r²SCAN+rVV10 on rescaled rev-vdW-DF2 geometries predicts that substitutional Ru at the Ti site 2.8 Å below the Si/Ti-terminated C54-TiSi2(131) surface (crystal axes a, b, c in order of increasing length) (remark: the same calculation in rev-vdW-DF2 missed its lab check on pure metals) has a substitution energy (Ru taken from solid Ru, Ti returned to solid Ti) of 0.56 eV and a segregation energy (from the like site 4.6 Å deep, negative if this site is favored) of 0.25 eV.
PBEsol on r²SCAN geometries gives substitutional Ru on the W site in amorphous WN (averaged over the different sites) (remark: not checked against measurements; a learned potential made the glass) a substitution energy (against bulk Ru and bulk W) of 1.13 eV.
RPBE on rescaled rev-vdW-DF2 geometries predicts that W substituting for one Si atom at a depth of 4.5 Å in Si-terminated CoSi2(111) (remark: the same calculation in rev-vdW-DF2 missed its lab check on pure metals; the thin clean slab is slightly more stable with its upper planes slid) has a substitution energy (W taken from solid W, Si returned to solid Si) of 0.82 eV and a segregation energy (from the like site 6.1 Å deep, negative if this site is favored) of 0.02 eV.
rev-vdW-DF2 predicts that the Al-terminated Al3Ta(110) slab with one O atom substituted for Al in its uppermost atomic plane (structural relaxation displaces oxygen from the site) (remark: this method missed its lab check on pure metals) has a substitution energy (O taken from gaseous H2O minus H2, Al returned to solid Al) of 0.21 eV and a segregation energy (from the like site 5.3 Å deep, negative if this site is favored) of -1.94 eV.
r²SCAN+rVV10 on rescaled rev-vdW-DF2 geometries gives N_Rh in the outermost atomic layer of Rh(111) (structural relaxation displaces nitrogen from the site) (remark: the same calculation in rev-vdW-DF2 missed its lab check on pure metals; the slab may have a lower magnetic state; metastable, as the impurity lies lower away from the site) a substitution energy (N taken from gaseous NH3 minus 3/2 H2, Rh returned to solid Rh) of 2.26 eV and a segregation energy (from the like site 4.3 Å deep, negative if this site is favored) of -1.64 eV.
rev-vdW-DF2 predicts that Si-terminated NiSi2(111) with one Ni atom 0.7 Å below the surface replaced by Pt (remark: this method missed its lab check on pure metals) has a substitution energy (Pt taken from solid Pt, Ni returned to ferromagnetic solid Ni) of -0.12 eV and a segregation energy (from the like site 3.8 Å deep, negative if this site is favored) of -0.13 eV.
BEEF-vdW on rescaled rev-vdW-DF2 geometries predicts that Ni in place of one Co atom 1.9 Å below the ferromagnetic Co(0001) surface (remark: the same calculation in rev-vdW-DF2 missed its lab check on pure metals) has a substitution energy (Ni taken from ferromagnetic solid Ni, Co returned to ferromagnetic solid Co) of 0.03 eV and a segregation energy (from the like site 4.0 Å deep, negative if this site is favored) of 0.06 eV.
BEEF-vdW on rescaled rev-vdW-DF2 geometries predicts that the Si-terminated (112) slab of tetragonal MoSi2 with W substituted at one Si site 4.4 Å below the surface (remark: the same calculation in rev-vdW-DF2 missed its lab check on pure metals) has a substitution energy (W taken from solid W, Si returned to solid Si) of 2.50 eV.
RPBE on rescaled rev-vdW-DF2 geometries gives the Si-terminated (112) slab of tetragonal WSi2 with Sb substituted at one Si site 4.4 Å below the surface (remark: the same calculation in rev-vdW-DF2 missed its lab check on pure metals) a substitution energy (Sb taken from gaseous SbH3 minus 3/2 H2, Si returned to solid Si) of 1.09 eV.
BEEF-vdW on rescaled rev-vdW-DF2 geometries predicts that Al/Sc-terminated Al3Sc(111) with one Al atom 2.5 Å below the surface replaced by Cl (remark: the same calculation in rev-vdW-DF2 missed its lab check on pure metals) has a substitution energy (Cl taken from gaseous HCl minus ½ H2, Al returned to solid Al) of 1.46 eV and a segregation energy (from the like site 4.9 Å deep, negative if this site is favored) of -0.37 eV.
BEEF-vdW on rescaled rev-vdW-DF2 geometries predicts that substitutional Cl at a lattice site 2.0 Å below the ferromagnetic Ni(111) surface (remark: the same calculation in rev-vdW-DF2 missed its lab check on pure metals) has a substitution energy (Cl taken from gaseous HCl minus ½ H2, Ni returned to ferromagnetic solid Ni) of 3.12 eV and a segregation energy (from the like site 4.0 Å deep, negative if this site is favored) of -0.02 eV.
r²SCAN+rVV10 on rescaled rev-vdW-DF2 geometries gives substitutional Ta at a top-layer Al site of the Al-terminated θ-CuAl2(001) surface (remark: the same calculation in rev-vdW-DF2 missed its lab check on pure metals) a substitution energy (Ta taken from solid Ta, Al returned to solid Al) of 1.22 eV and a segregation energy (from the like site 4.7 Å deep, negative if this site is favored) of 0.86 eV.
BEEF-vdW on rescaled rev-vdW-DF2 geometries predicts that one molybdenum atom replacing titanium at a lattice site 4.2 Å below the terminating aluminum layer of the gamma-phase TiAl (110) surface (indices given with respect to the four-atom unit cell) (remark: the same calculation in rev-vdW-DF2 missed its lab check on pure metals) has a substitution energy (Mo taken from solid Mo, Ti returned to solid Ti) of 0.27 eV.
RPBE on rescaled rev-vdW-DF2 geometries predicts that P_Pd in the outermost atomic layer of Pd(100) (remark: the same calculation in rev-vdW-DF2 missed its lab check on pure metals) has a substitution energy (P taken from gaseous PH3 minus 3/2 H2, Pd returned to solid Pd) of -1.60 eV and a segregation energy (from the like site 3.9 Å deep, negative if this site is favored) of -0.81 eV.
RPBE on rescaled rev-vdW-DF2 geometries gives Ga in place of one Mo atom 4.6 Å below the Mo(100) surface (remark: the same calculation in rev-vdW-DF2 missed its lab check on pure metals; run without spin, though it may be magnetic) a substitution energy (Ga taken from gaseous GaH3 minus 3/2 H2, Mo returned to solid Mo) of -0.84 eV.
r²SCAN+rVV10 on rescaled rev-vdW-DF2 geometries gives substitutional N at a site 0.7 Å below the Ru(10-10) surface (structural relaxation displaces nitrogen from the site) (remark: the same calculation in rev-vdW-DF2 missed its lab check on pure metals; metastable, as the impurity lies lower away from the site) a substitution energy (N taken from gaseous NH3 minus 3/2 H2, Ru returned to solid Ru) of 1.87 eV and a segregation energy (from the like site 4.6 Å deep, negative if this site is favored) of -2.40 eV.
r²SCAN+rVV10 on rescaled rev-vdW-DF2 geometries predicts that S in place of one Co atom 3.0 Å below the Co/Si-terminated CoSi(100) surface (S relaxes off the site) (remark: the same calculation in rev-vdW-DF2 missed its lab check on pure metals; the slab may have a lower magnetic state; the clean slab may be magnetic) has a substitution energy (S taken from gaseous H2S minus H2, Co returned to ferromagnetic solid Co) of 3.74 eV.
r²SCAN+rVV10 on rescaled rev-vdW-DF2 geometries predicts that P_Ta defect at a depth of 3.3 Å in N-terminated ε-TaN(10-11) (remark: the same calculation in rev-vdW-DF2 missed its lab check on pure metals) has a substitution energy (P taken from gaseous PH3 minus 3/2 H2, Ta returned to solid Ta) of 4.23 eV.
rev-vdW-DF2 predicts that Si-terminated ZrSi2(021) with one Zr atom 4.6 Å below the surface replaced by W (axes c < a < b) (remark: this method missed its lab check on pure metals) has a substitution energy (W taken from solid W, Zr returned to solid Zr) of 2.39 eV.
RPBE on rescaled rev-vdW-DF2 geometries predicts that the NiSi(111) slab with one Ga atom substituted at the Si site 4.9 Å below its Ni/Si-terminated surface (b < a < c setting) (remark: the same calculation in rev-vdW-DF2 missed its lab check on pure metals) has a substitution energy (Ga taken from gaseous GaH3 minus 3/2 H2, Si returned to solid Si) of -0.90 eV.
r²SCAN+rVV10 on rescaled rev-vdW-DF2 geometries gives the IrAl(110) slab with one Ge atom substituted at the Ir site 0.3 Å below its Al/Ir-terminated surface (remark: the same calculation in rev-vdW-DF2 missed its lab check on pure metals) a substitution energy (Ge taken from solid Ge, Ir returned to solid Ir) of 1.07 eV and a segregation energy (from the like site 4.4 Å deep, negative if this site is favored) of -2.58 eV.
r²SCAN+rVV10 on rescaled rev-vdW-DF2 geometries predicts that Ag in place of one Si atom 3.5 Å below the Ni-terminated δ-Ni2Si(100) surface (axes b < a < c) (remark: the same calculation in rev-vdW-DF2 missed its lab check on pure metals; the clean slab may be magnetic) has a substitution energy (Ag taken from solid Ag, Si returned to solid Si) of 3.07 eV.
RPBE on rescaled rev-vdW-DF2 geometries gives the Si-terminated TaSi2(10-12) slab with one Ag atom substituted for Si in its uppermost atomic plane (remark: the same calculation in rev-vdW-DF2 missed its lab check on pure metals) a substitution energy (Ag taken from solid Ag, Si returned to solid Si) of 1.38 eV and a segregation energy (from the like site 4.2 Å deep, negative if this site is favored) of -1.00 eV.
RPBE on rescaled rev-vdW-DF2 geometries predicts that Mg in place of one Cu atom 2.1 Å below the Cu(111) surface (remark: the same calculation in rev-vdW-DF2 missed its lab check on pure metals) has a substitution energy (Mg taken from solid Mg, Cu returned to solid Cu) of -0.13 eV and a segregation energy (from the like site 4.1 Å deep, negative if this site is favored) of -0.03 eV.